First-principles data

compound  symmetry  functional  CBM effective mass [m₀]
rhombohedral ordered Cd0.5Zn0.5SiO3  R3, #146  DFT-r2SCAN  0.34